First-principles data

Within GGA-PBEsol, Cu2IrGa (Fm-3m, #225) (with the lattice vectors of Cu2CoGa) is found to have a D(E) averaged from about 0.2 eV below to about 0.2 eV above EF of 0.405 states/eV per atom and a mean magnitude of the group velocity on the Fermi surface of 7.302 10⁵ m/s. ThFe2H2 (P6/mmm, #191) was studied in GGA-PBEsol, where its D(E) averaged from about 0.2 eV below to about 0.2 eV above EF equals 0.794 states/eV per atom, its spin polarization near the Fermi level equals -47.53 % and its largest single-site spin moment (m_max) equals 1.141 Bohr magnetons. TaTiS3Te (P3m1) was studied in optB88-vdW, where its D(E) averaged from about 0.2 eV below to about 0.2 eV above EF equals 0.740 states/eV per atom. Cr2Se3 (R-3) (on the lattice of Cr2S3) was studied in r²SCAN, where its D(E) averaged from about 0.2 eV below to about 0.2 eV above EF equals 0.041 states/eV per atom and its largest single-site spin moment (m_max) equals 2.394 Bohr magnetons.